Computed values

r2SCAN shifted to the HSE06 gap run on Ba3Cu2HgO6 in P4/mmm finished: real part of the refractive index at 589 nm with the electric field perpendicular to c = 2.78, refractive index along the c axis at 589 nm = 2.21
HSE06 run on tetragonal ZnSb₂ in No. 96 finished: calculated energy gap = 1.35 eV
r2SCAN+U run on CsCu2F4 in C2/c finished: ΔHf = -2.00 eV atom⁻¹
r²SCAN run on triclinic AgCa₂F₆ in No. 2 finished: second-order elastic constant C24 = -10.3 GPa, second-order elastic constant C25 = -0.5 GPa, second-order elastic constant C26 = 9.4 GPa, second-order elastic constant C34 = -4.5 GPa, second-order elastic constant C35 = 1.8 GPa, second-order elastic constant C36 = 2.1 GPa
r²SCAN run on monoclinic RhSc₂Si₃ in No. 8 finished: mean Sc Bader volume = 10.9 Å3, mean Rh Bader volume = 21.3 Å3, mean Si Bader volume = 17.8 Å3
r2SCAN+rVV10 run on Ba3SrS4 in Cmmm finished: energy separation between the two highest valence bands = 0.00 eV
r²SCAN run on rhombohedral Al₂ZnAgSc₄ in No. 166 finished: 3p-projected electron count per Al site in the occupied bands = 2.9, barycentre of the filled part of the Al 3p band referenced to the Fermi energy = -2.17 eV
r²SCAN run on Sc3IrO in R-3c finished: unscreened free-electron (Drude) plasma energy = 2.96 eV, minimum Drude plasma frequency over polarization directions = 2.53 eV, absorptance averaged over the solar spectrum in the opaque limit = 54 %, VLT (10 nm film) = 39 %, mean imaginary part of the interband dielectric function from 800 to 2500 nm = 22
r²SCAN run on monoclinic AgGeSbO₅ in No. 15 finished: electron density-of-states effective mass = 0.32 m_e, conduction band effective density of states Nc at room temperature = 4.4e+18 cm^-3, energy offset of the second conduction band from the first = 3.20 eV, hole effective mass mh* = 6.9 m_e, hole DOS effective mass = 6.8 m_e, VB effective density of states at room temperature = 4.4e+20 cm^-3
r²SCAN run on orthorhombic Au₂RhNb₂ in No. 71 finished: position of the reflectivity dip = 400 nm, dip reflectance = 51 %
r²SCAN run on tetragonal CsSb₄F₁₃ in No. 82 finished: energy separation between the two highest valence bands = 0.20 eV
r2SCAN+rVV10 run on trigonal Ag₂BaSe₂ in No. 164 (remark: elastically unstable) finished: second-order elastic constant C11 = 82.2 GPa, second-order elastic constant C12 = 38.4 GPa, second-order elastic constant C13 = 36.8 GPa, second-order elastic constant C33 = 83.5 GPa, second-order elastic constant C44 = -2.0 GPa, second-order elastic constant C14 = -0.4 GPa